First-principles data

1. SnPd<sub>3</sub> in Fm-3m, at the lattice parameters of Cu<sub>3</sub>Sn: DFT (LDA) electronic density of states near the Fermi level (within about 0.2 eV) 0.348 states/eV per atom, average electron speed at the Fermi level 9.596 10⁵ m/s
2. GdCdGa in P63/mmc, on the lattice of GdZnGa: DFT-PBEsol electronic density of states near the Fermi level (within about 0.2 eV) 0.484 states/eV per atom, spin polarization near the Fermi level -10.07 %, maximum local spin moment 6.874 μ_B
3. CsBe4Sb3 in P4/mmm: DFT-r2SCAN bulk modulus K 37 GPa
4. TiZrHfO<sub>6</sub> in I4mm: RPA@r2SCAN E<sub>f</sub> -3.39 eV per atom
5. Bi<sub>2</sub>SnHf<sub>6</sub> in P-62m, +1.5% uniaxial strain parallel to [0001]: DFT-PBEsol volume per atom 22.4 Å3/atom
6. ScN in P4<sub>2</sub>/mnm, at the lattice parameters of GaN: DFT-HSE06 average electron effective mass 0.46 m0
7. Ag3Cu2NiSn2 in R3m: DFT (LDA) electronic density of states near the Fermi level (within about 0.2 eV) 0.324 states/eV per atom
8. Al<sub>2</sub>IrCoBe<sub>8</sub> in P-4m2, at 3 GPa: DFT-HSE06 calculated minimum direct energy gap 0.905 eV, median energy of optical transitions 3.747 eV
9. Ir<sub>7</sub>Y<sub>4</sub>Si<sub>6</sub> in Im-3m: DFT-r2SCAN ν (Hill average) 0.243, longitudinal acoustic velocity (polycrystalline average) 5.382 km s⁻¹, transverse elastic wave velocity in the polycrystal 3.134 km s⁻¹, Debye characteristic temperature from elastic data 406.1 K
10. PtNi2CuTi4 in P4mm: DFT-r2SCAN c<sub>44</sub> 62.68 GPa
11. NbSi<sub>2</sub>C<sub>3</sub> in P3m1, at 9 GPa: DFT-r2SCAN volumetric change -3.918 %
12. VMgO<sub>3</sub> in R-3, spin-polarized, FM: DFT (LDA) net magnetization 0.20 μB/atom
13. AlFe<sub>2</sub>RuC in P4/mmm: DFT-PBEsol electronic density of states near the Fermi level (within about 0.2 eV) 0.931 states/eV per atom, spin polarization near the Fermi level -45.15 %, Voigt–Reuss–Hill shear modulus 111.9 GPa, Young's modulus (Voigt–Reuss–Hill average) 268.3 GPa, c<sub>11</sub> 383.6 GPa, c<sub>12</sub> 30.59 GPa
14. AlCr<sub>4</sub>Mn in F-43m, at the lattice parameters of WCr<sub>4</sub>Al: DFT (LDA) electronic density of states near the Fermi level (within about 0.2 eV) 0.914 states/eV per atom, spin polarization near the Fermi level 29.39 %, maximum local spin moment 1.759 μ_B
15. ordered Cu<sub>3</sub>Si<sub>0.5</sub>Ge<sub>0.5</sub> in Pmm2: WC calculated band gap E<sub>g</sub> 0.00 eV
16. CoCuAl in I4mm: MACE-MPA-0 (machine-learned potential) volume per atom 11.8 Å3/atom
17. pseudowollastonite-type SrSiO<sub>3</sub>, +2.4% uniaxial strain parallel to [010]: DFT-PBEsol calculated band gap E<sub>g</sub> 4.57 eV
18. Pb<sub>3</sub>SeTe<sub>2</sub> in Cmmm, at 2 GPa: DFT-PBEsol volume per atom 27.4 Å3/atom
19. CuNi<sub>2</sub>Co<sub>2</sub> in R3m: EAM (force field) bulk modulus K 164 GPa
20. SrPdAgAsSb in P4/nmm: r2SCAN+SOC volume per atom 23.1 Å3/atom
21. stannite Cu2HgGeS4 in I-42m, +1% uniaxial strain along [100]: DFT-HSE06 calculated band gap E<sub>g</sub> 1.15 eV [lab value: unstrained Cu2HgGeS4 (high-temperature orthorhombic, Pmn21): band gap 1.6 eV]
22. Gd3YCd12 in P-6m2: PET-OMat-S (machine-learned potential) c<sub>44</sub> 21.59 GPa, ν (Hill average) 0.328, longitudinal acoustic velocity (polycrystalline average) 3.140 km s⁻¹, transverse elastic wave velocity in the polycrystal 1.590 km s⁻¹, Debye characteristic temperature from elastic data 182.8 K
23. Ru<sub>5</sub>Ta<sub>4</sub> in I4/mmm: DFT-r2SCAN theoretical density 14.56 g/cm3, mean NN distance 2.659 Å, a-axis length 8.400 Å, cell length c 3.972 Å, ⟨d⟩ from the Ru site to its 12 NNs 2.765 Å
24. WSnBa<sub>2</sub>S<sub>6</sub> in Pmn2<sub>1</sub>: DFT-r2SCAN theoretical density 4.907 g/cm3, mean NN distance 2.557 Å, a-axis length 6.930 Å, b lattice parameter 6.803 Å, cell length c 11.05 Å, ⟨d⟩ from the W site to its 6 NNs 2.452 Å
25. MnVZr<sub>2</sub>Ge<sub>2</sub> in P-4m2: PBEsol+DMFT largest paramagnetic-state d-shell local moment at long times 1.423 μ_B, instantaneous d-shell moment (maximum over sites) 2.398 μ_B, quasiparticle mass enhancement factor m*/m<sub>b</sub> 2.306
26. Yb<sub>3</sub>K<sub>2</sub>RbS<sub>6</sub> in C2/m: DFT-r2SCAN (remark: doubtful) volume per atom 25.9 Å3/atom
27. AuSbSn in R-3m, at the lattice parameters of CuSbSn: DFT-HSE06 calculated band gap E<sub>g</sub> 0.00 eV
28. RhCdTe in F-43m: DFT-r2SCAN electronic density of states near the Fermi level (within about 0.2 eV) 0.546 states/eV per atom, average electron speed at the Fermi level 5.689 10⁵ m/s, Voigt–Reuss–Hill shear modulus 19.22 GPa, Young's modulus (Voigt–Reuss–Hill average) 54.26 GPa, c<sub>11</sub> 136.9 GPa, c<sub>12</sub> 84.49 GPa
29. Fe<sub>2</sub>V<sub>3</sub> in P4/mmm: PBEsol+DMFT calculated band gap E<sub>g</sub> 0.00 eV
30. Ga<sub>6</sub>FeGe<sub>2</sub> in P-62m: DFT-PBEsol electronic density of states near the Fermi level (within about 0.2 eV) 0.367 states/eV per atom
31. SnCaC<sub>2</sub>O<sub>6</sub> in R-3, biaxially strained by +1.5% in the (0001) plane: DFT-HSE06 a-axis length 5.186 Å, cell length c 17.32 Å, theoretical density 3.443 g/cm3, mean NN distance 1.522 Å, minimum first-shell distance around O 1.287 Å, longest O bond length in the first coordination shell 1.287 Å
32. Pt<sub>2</sub>MnSe<sub>6</sub> in C2/m, AFM, alternating (001) planes: rev-vdW-DF2 volume per atom 22.2 Å3/atom